First-principles data

DFT-HSE06 run on trigonal CoAg3C6As6 (space group #162) finished: calculated bandgap energy = 1.87 eV